Simulation summary

## zincite (zinc oxide), vanadium replacing Zn, net spin 1 μB at charge +2 and 2 μB at charge +1
r2SCAN + one-dimensional multiphonon theory with HSE06 coupling results
remark: other routes probably dominate; such values missed their lab check badly, and real capture can be far faster
direct NMP hole capture cross section, 300 K, charge state +1: 1.1e-20 cm²

## conversion of adsorbed Al(CH3)2Cl2 and adsorbed NiCl into adsorbed Al(CH3)Cl2 and adsorbed Ni(CH3)Cl on Al-terminated Ni2Al3(10-11)
optB88-vdW//rev-vdW-DF2 results
remark: the same calculation in rev-vdW-DF2 missed its lab check; the saddle is only one stage's, and another may be higher; DFT didn't follow the whole path
activation energy relative to the separately adsorbed reactants: 0.33 eV

## amorphous In-Ga-Zn oxide (In:Ga:Zn = 1:2:1), H atom (neighbours Zn at 1.68 Å (which has 3 O), In at 1.98 Å (5 O); nearest O at 2.80 and 2.84 Å) at an O vacancy holding one H (charge -1; as H on metal; the missing O was bonded to 2 In, 1 Ga and 1 Zn; nearest metals Zn at 1.9 Å, In at 2.3 Å, In at 2.3 Å, Ga at 2.5 Å and In at 3.4 Å)
HSE06 on r2SCAN geometries results
remark: such values missed their lab check, which had only other elements; a learned potential made the glass; it may ionize in a larger cell; metals trap two of the electrons, and in HSE06 such forms are almost never as stable as charge +1
nuclear quadrupole coupling constant C_Q of ²H: 0.049 MHz
EFG tensor asymmetry: 0.65

## H-terminated Si(100)-(2×1) (one H per dimer atom), etch step (*Si)2(*SiH)Si• + PF5(g) → (*Si)2(*SiH)SiF + PF4(g) (the dangling bond taking F from PF5), 1.18 nm² cell
RPBE//r2SCAN+rVV10 results
remark: not checked against measurements; other bonds change too
reaction energy from separated reactants to separated products: -0.47 eV
final-state energy relative to the separated reactants (products still adsorbed): 0.03 eV
desorption energy of the gas-phase product: -0.49 eV

## N in place of one Sc atom in the top plane of the Sc-terminated ScSi(010) surface, axes c < a < b, N relaxes off the site
RPBE on rescaled rev-vdW-DF2 geometries results
remark: the same calculation in rev-vdW-DF2 missed its lab check on pure metals; metastable, as the impurity lies lower away from the site
E_subst for N replacing Sc, with μ(N) = E(NH3, gas) − (3/2)E(H2, gas) and μ(Sc) = E(solid Sc) per atom: 2.52 eV

## cleavage of Si2H6* into SiH3SiH2* + H* on a tetragonal MoSi2(112) slab terminated by Si and pre-covered by 1.8 C6H6 per nm², 1.65 nm² cell
rev-vdW-DF2 results
remark: this method missed its lab check on clean surfaces' barriers; an adsorbed state may be short-lived; DFT didn't follow the whole path
E_a,rev (from separately adsorbed products): 1.09 eV

## amorphous In-Zn-O with In:Zn = 1:5, O atom (bonded to 4 Zn; 2.65 Å from the defect) at an O vacancy (charge 0; the missing O was bonded to 1 In and 3 Zn; nearest metals Zn at 1.3 Å, Zn at 1.5 Å, Zn at 2.1 Å, In at 2.6 Å and In at 3.4 Å)
r²SCAN results
remark: not checked against measurements; a learned potential made the glass; includes a lasting rearrangement of the glass; with the core hole its sign may differ
O 1s XPS binding energy shift (initial-state approximation) referenced to the mean of all O sites in the defect-free film: 0.36 eV
defect-induced initial-state shift in the O 1s binding energy of the same atom: 0.16 eV

## individual Sb adatom at the Ru(0001) B-step with triangular microfacets
transition-state theory on RPBE with PBEsol's prefactor results
remark: the same calculation in r2SCAN+rVV10 missed its lab check on barriers
ledge-diffusion hop rate per path along the step bottom at 25 °C: 41000 s⁻¹
ledge-diffusion hop rate per path along the step bottom at 100 °C: 1.4e+06 s⁻¹
ledge-diffusion hop rate per path along the step bottom at 250 °C: 7.5e+07 s⁻¹
ledge-diffusion hop rate per path along the step bottom at 400 °C: 6.9e+08 s⁻¹

## t-PbTiO3(001) (space group P4mm) between Ni-terminated NiAl(001) electrodes in short circuit, 16 cation planes thick, ending in TiO2 below and PbO above, CsCl-type NiAl strained to fit the film, abrupt single-domain model, polarized toward the top interface
RPBE on r2SCAN+rVV10 geometries results
remark: the same calculation in HSE06 missed its lab check
n-type Schottky barrier with polarisation pointing away from the interface: 0.87 eV
electron Schottky barrier height with polarization pointing toward the interface: 0.33 eV
depth of the valence-band maximum below the electrode Fermi level (P away from the interface): 0.89 eV
hole injection barrier at the electrode to which the polarization points: 1.43 eV

## surface reaction MoI4* → MoI3* + I* on silicon-terminated Mo3Si(110) precovered with 3.7 N(CH3)2/nm², 1.35 nm² cell
RPBE//rev-vdW-DF2 results
remark: the layer rearranges into a higher form than its reference, and a lower one may exist; the barrier may be too high, as the path starts above the reactants' lowest state; the search may have missed a lower arrangement of the layer; the reactant is unbound in this method, so this means little
transition-state energy relative to the adsorbed reactant: 1.29 eV

## NiAl (nickel monoaluminide) [Pm-3m], random distribution of Ru on the Ni sublattice, 6.1 per 100 lattice sites, or 12% of the Ni sites
GGA-PBEsol results
minimum interatomic distance r_min for Ru-Ru pairs: 2.93 angstrom
smallest separation between any ruthenium atom and its nearest nickel neighbour: 2.81 angstrom
smallest separation between any ruthenium atom and its nearest aluminum neighbour: 2.48 angstrom
minimum interatomic distance r_min for Ni-Ni pairs: 2.79 angstrom
smallest separation between any nickel atom and its nearest aluminum neighbour: 2.42 angstrom
minimum interatomic distance r_min for Al-Al pairs: 2.78 angstrom

## the gas-phase protolysis Ta(CH3)3Cl2 + CH3OH → Ta(CH3O)(CH3)2Cl2 + CH4
transition-state theory with Eckart tunneling on r2SCAN-D4//ωB97X-D3(BJ) results
remark: the same calculation in ωB97M-V missed its lab check on rates
log₁₀ of the rate coefficient in cm³ molecule⁻¹ s⁻¹ at 100 °C in the high-pressure limit: -18.0
log₁₀ of the rate coefficient in cm³ molecule⁻¹ s⁻¹ at 200 °C in the high-pressure limit: -17.3
log₁₀ of the rate coefficient in cm³ molecule⁻¹ s⁻¹ at 300 °C in the high-pressure limit: -16.8
log₁₀ of the rate coefficient in cm³ molecule⁻¹ s⁻¹ at 400 °C in the high-pressure limit: -16.5

## hexagonal lanthanum oxide, Y–Ge complex (YLa–GeLa), charge 0, spin 1/2, about Cs symmetry, nucleus: La with 7 O at 2.38 to 2.72 Å, 3.91 Å from the atom with the most spin, mean of 2 alike
HSE results
remark: this charge is never the stable one; the isotropic part lacks core polarization
¹³⁹La A-tensor principal component (smallest in magnitude): 6.80 MHz
principal ¹³⁹La hyperfine coupling of second-largest magnitude: 6.98 MHz
largest-magnitude principal value of the ¹³⁹La hyperfine tensor: 10.2 MHz

## As2Se3 glass, reaction As-Se + HF → As-F + H-Se of one molecule with one As-Se bond, lowest found in a search over such bonds
r2SCAN on r2SCAN+rVV10 geometries results
remark: the same calculation in r2SCAN+rVV10 missed its lab check on reaction energies; a learned potential made the glass
reaction energy ΔE referenced to the isolated molecule and the bare glass, negative if favorable: 0.16 eV

## a-InGaZnO (In:Ga:Zn = 1:1:2), O atom (neighbours Ga at 1.85 Å (which has 4 O), Zn at 1.99 Å (3 O), Zn at 2.07 Å (3 O), Zn at 2.10 Å (4 O); 2.45 Å from the defect) at an O vacancy (charge 0; the missing O was bonded to 1 Ga and 3 Zn; nearest metals Ga at 1.4 Å, Zn at 1.7 Å, Zn at 1.7 Å, Zn at 2.3 Å and Zn at 3.3 Å), 1 eV broadening, energy scale calibrated to ZnO's measured peak
r2SCAN with half a core hole results
remark: not checked against measurements; a learned potential made the glass
maximum cross section σ_max of the sole O K-edge absorption peak: 1.19 Mb

## oxidation by aqueous H2O2 of the Si–H bond in SiGeSn modeled as a Si(SiH3)(SnH3)(OH)–H cluster, 3 further explicit waters, etchant at 1 mol/L, one-step oxidation
ωB97M-V/C-PCM//B3LYP-D4 results
remark: this method missed its lab check; a lower path may exist
Gibbs free energy barrier at 25 °C (largest rise from the reactants or any preceding minimum): 141.1 kJ mol⁻¹
log10(k_Eyring/s⁻¹) per bond at 25 °C with 1 mol/L etchant: -11.9

## the reactant complex of the gas-phase protolysis RhCl(PF3)2 + (CH3)3CNH2 → Rh((CH3)3CNH)(PF3)2 + HCl, singlet
ωB97X-D3(BJ) results
ΔS(298 K, 1 bar) relative to separated reactants: -192.1 J/(mol K)
sum of Hirshfeld atomic charges Σq over the fragment from reactant 1: -0.24 e

## CH3CH(CH3)OH* dissociation to CH3C(CH3)OH* + H* on C6H6/Mo(110) with 1.7 C6H6 species/nm², 1.75 nm² cell
harmonic transition-state theory on r2SCAN+rVV10//rev-vdW-DF2 results
remark: the same calculation in rev-vdW-DF2 missed its lab check on clean surfaces' barriers; any barrier to entering the layer is left out; may be too fast, as any rise to the separated fragments isn't counted
log10(reaction probability per collision from the gas) at 300 °C, site blocking by the layer ignored: -3.2

## Nb_i in amorphous NbN, relaxed from the largest voids, mean over sites
PBEsol on r2SCAN geometries results
remark: not checked against measurements; a learned potential made the glass; an estimate, as the glass settled further at some sites; the glass settled further at some sites
incorporation energy with respect to bulk Nb: -0.53 eV

## adsorbate-free Ni(111) surface, ordered monolayer of the phosphonic acid C8H19O3P (R-PO(OH)2 → RPO3* + H2, R = octyl)
r2SCAN+rVV10 on rev-vdW-DF2 geometries results
remark: not checked against measurements; a small difference, which magnifies errors
ΔE_rxn per additional molecule for a coverage change from 3.21 to 3.85 nm⁻² (exothermic if negative): 0.6 eV
ΔE_rxn per additional molecule for a coverage change from 3.85 to 4.81 nm⁻² (exothermic if negative): -3.8 eV

## OH-terminated amorphous SiO2 (4.1 OH nm⁻²), band of the Si-O stretch of O bonded to C and Si (mixed with the C-C stretch of CH3 bonded to C; one mode per cell) at the reacting site after the step O-H* + SiMe3(OEt) → O-SiMe2(OEt)* + CH4, 1.5 nm² cell
r2SCAN+rVV10 results
remark: one small patch, and a learned potential made the glass; the product may have lower forms
average bond length for the stretching mode: 1.663 angstrom
bond-parallel Cartesian force constant k_∥ between the two bonded atoms: 20.8 eV/Å²
contribution of the assigned motion to the band: 29 %

## reaction Hf(cyclo[CCHCHCHCH])(Cp)* → Hf(Cp)* + cyclo[CCHCHCHCH]* on Hf/N-terminated HfN(100)
RPBE//rev-vdW-DF2 results
remark: DFT didn't follow the whole path
transition-state energy relative to the adsorbed reactant: 1.49 eV

## sublimation 1/2 Ti2(dmap)2(OiPr)6(s) → TiC14H33NO4(g), molecular crystal, space group P-1, 2 formula units per primitive cell, hypothetical packing copied from the Zr analogue, an ordered model of a disordered crystal
PBE0-D4//rev-vdW-DF2 results
remark: the same calculation in rev-vdW-DF2 missed its lab check on differences between like compounds; the molecule's bonding changes as it leaves the crystal
static sublimation energy without vibrational contributions: 64.0 kJ mol⁻¹
sublimation enthalpy at 298 K, estimated as the static lattice energy magnitude minus 2RT: 59.1 kJ mol⁻¹

## a Si dangling bond (backed by three Si) near the interface of HfSiO4 on Si(001), 0.6 Å into the Si from interface 1, the upper (001) face of Si against HfSiO4, total charge 0, reaction: Si• + H2 → Si-H + H
r2SCAN+rVV10 results
remark: one path at one site in one model; the same calculation in HSE06 missed its lab check
reaction energy for infinitely separated reactants and products: 1.21 eV